Simulation summary

| Formula | Case | Theory | Shortest H–As separation, defect charge +1 [Å] |
|---|---|---|---|
| GaAs (gallium monoarsenide) | interstitial H atom | hybrid DFT (HSE06) | 1.51 |